First-principles data

crystal; symmetry; functional; enthalpy of formation [eV per atom]
Y2ZnSi3; Fddd; r2SCAN meta-GGA; -0.69
Co3Pt5; Cmmm; r2SCAN meta-GGA; -0.13
LaMg5Hg2; Immm; r2SCAN meta-GGA; -0.30
BiAlS2; P21; r2SCAN meta-GGA; -0.80
actinium nitride; P63mc; r2SCANh; -1.30
Li3RhAl4; Im-3m; r2SCAN meta-GGA; -0.37
KLiBeF4; P63; r2SCAN meta-GGA; -3.33
K3GeTe3; C2/c; r2SCAN+rVV10; -0.95
ordered Sn0.5Ge0.5Se; Pmc21; r2SCAN+rVV10; -0.34
Ca3GaAs3; Pnma; r2SCAN+rVV10; -1.21
LaThSi3; Cmcm; r2SCAN meta-GGA; -0.71
PtAg2; P-3m1; OFR2; -0.05